Simulation summary

the gas-phase reaction MoF6 + C6H5OH → Mo(OC6H5)F5 + HF (second reactant: a molecular model of a phenolic hydroxyl; surface modeled: an oxidised carbon mask, or a resist) was studied in transition-state theory with Eckart tunneling on PBE0-D3(BJ)//ωB97X-D3(BJ) (remark: not checked against measurements), where its log10 k at 100 °C (high-pressure limit, k in cm³ molecule⁻¹ s⁻¹) equals -22.8, its log10 k at 200 °C (high-pressure limit, k in cm³ molecule⁻¹ s⁻¹) equals -21.3, its log10 k at 300 °C (high-pressure limit, k in cm³ molecule⁻¹ s⁻¹) equals -20.2 and its log10 k at 400 °C (high-pressure limit, k in cm³ molecule⁻¹ s⁻¹) equals -19.5. Within rev-vdW-DF2//r²SCAN+rVV10, methoxytrimethylsilane adsorbed on clean Cu(111) surface (0.88 nm² of surface per supercell) (remark: this method missed its lab check on desorption) is found to have a ΔE_ads for the molecularly adsorbed state (negative = stable) of -0.46 eV. Within r²SCAN on an unrelaxed geometry taken from a crystal, gaseous Zr(C8H9)(C7H7) (C8H9 has SMILES C=CCc1ccc[cH-]1, C7H7 has SMILES C1=CC=C[CH-]C=C1) (from the crystal with space group P21/c, 4 formula units per primitive cell, an ordered model of a disordered crystal) is found to have an energy of the S = 1 state relative to the S = 0 state of 80 kJ/mol. hydrolytic Si–N scission by liquid H2O in a SiF3-NHSiH3 cluster representing silicon nitride (neat H₂O, associative path, 3 added explicit H₂O) was studied in ωB97M-V/C-PCM//B3LYP-D4 (remark: this method missed its lab check; the change with temperature is unreliable; ωB97M-V's Si-N barriers are far below those from measured etch rates), where its log10 of the pseudo-first-order Eyring rate constant per bond in s⁻¹ at 80 °C in pure water equals 7.0 and its log10 of the pseudo-first-order Eyring rate constant per bond in s⁻¹ at 160 °C in pure water equals 6.7. Within scalar-relativistic r²SCAN, a pair of neutral Ar and Mn atoms in vacuum (most stable electronic state found, E = 0 for the dissociated atoms) (remark: not checked against measurements) is found to have an interatomic potential at 0.5 Å of 891.8 eV, an interatomic potential at 0.6 Å of 521.3 eV, an interatomic potential at 0.7 Å of 299.1 eV, an interatomic potential at 0.8 Å of 174.1 eV, an interatomic potential at 0.9 Å of 109.1 eV and an interatomic potential at 1 Å of 73.03 eV. dissociative electron capture by gaseous SnH2(CF3) to give SnH(CF3)⁻ and atomic hydrogen was studied in PBE0-D3(BJ)//ωB97X-D3(BJ) (remark: not checked against measurements), where its thermochemical reaction threshold ΔE(0 K) equals 0.14 eV. The reaction SnCl4 → SnCl3* + Cl* on amorphous Al2O3 surface with an OH density of 7.2 nm⁻² (at a gas pressure of 10 Pa, in a 1.11 nm² simulation cell) was studied in transition-state theory on rev-vdW-DF2//r²SCAN+rVV10 (remark: this method missed its lab check on sticking probabilities; one patch of a glass that a learned potential made; other bonds change too; the product can fall back, so it assumes a further step that takes 1 s; the slab has a lower form; with estimated vibrations), where its log10 of the net rate per site in s⁻¹ at 150 °C, ignoring competing reactions equals -5.8, its log10 of the net rate per site in s⁻¹ at 250 °C, ignoring competing reactions equals -7.4, its log10 of the net rate per site in s⁻¹ at 350 °C, ignoring competing reactions equals -8.7 and its log10 of the net rate per site in s⁻¹ at 450 °C, ignoring competing reactions equals -9.6. La substituting for Zr at the 180° domain wall on (010) in ferroelectric orthorhombic (Pca2_1) ZrO2 (sign-flipped tetragonal distortion, zero polar-layer shift, Pbca-like at the wall, q = -1, defect at x = 0, y = 0, z = 0 of the nonpolar parent cell, areal density 1/(54 Å²) on the wall, wall migration with oxygen passing through the plane of cations) was studied in HSE06 on r²SCAN+rVV10 geometries (remark: not checked against measurements; uncorrected for its images' field, which can attract the wall), where its activation energy of the single wall step that crosses the defect, taken in the easier direction equals 0.801 eV, its activation energy for the domain wall to step through the defect (harder direction) equals 0.862 eV, its overall DW propagation barrier across the defect site (easier direction) equals 0.853 eV and its overall energy barrier for the domain wall to pass the defect, harder direction equals 0.926 eV. a (111) superlattice of perovskite SrTiO3 and SrZrO3 (2 and 2 cation planes in turn, stress-free, space group Pc) was studied in HSE06 on r²SCAN+rVV10 geometries (remark: not checked against measurements), where its computed band-gap energy equals 4.15 eV. Within rev-vdW-DF2 on r²SCAN+rVV10 geometries, the reaction Na-O + H2O → Na-OH + H-O of one molecule with one Na-O bond in amorphous-phase Na2Si2O5 (at one 2.2 Å bond picked for a low transition state and for a low product, with the attacked Na bonded to 3 O, and the leaving O to 1 Si and 2 Na at angles of 87° and 145° to the bond) (remark: the same calculation in r2SCAN+rVV10 missed its lab check on reaction energies; a learned potential made the glass; other bonds change too; the search is unsure in glasses with a metal; the product is barely a minimum) is found to have an energy of reaction from the separated gas molecule and glass, negative when energetically favored of -0.89 eV. Within optB88-vdW//rev-vdW-DF2, the reaction of Al(N(CH3)2)3* with TaF5* to form Al(N(CH3)2)3F* and TaF4* on Al-terminated Al3Ta(110) (remark: the same calculation in rev-vdW-DF2 missed its lab check; the barrier may be too low, as DFT didn't follow the whole path) is found to have an ETS − EIS, with the reactants adsorbed separately as the initial state of 0.74 eV. Within LAK on r²SCAN geometries, an O atom (bonded to 2 In and 2 Zn at 1.94 to 2.31 Å) in amorphous In-Zn oxide (In:Zn = 1:3) (defect-free, quenched sample 3) (remark: such values missed their lab check; a learned potential made the glass) is found to have an oxygen-17 quadrupolar coupling C_Q of 3.31 MHz.